Simulation summary

Q: What does B3LYP give for LiCa2YTi4O12 (I4/mmm) (at 4 GPa)?
A: The calculated energy band gap is 3.81 eV.